DFT results

ordered K2CuAs0.5Sb0.5 (space group Amm2, orthorhombic) | PBEsol | calculated widest gap in the density of states around EF 1.024 eV | calculated energy of the lowest unoccupied state relative to the highest occupied state 1.024 eV
SnZrO3 (space group R-3, rhombohedral), neutral zirconium interstitial (Zr_i), 40-atom cell | HSE06 | calculated widest gap in the density of states around EF 1.147 eV | calculated energy of the lowest unoccupied state relative to the highest occupied state 1.147 eV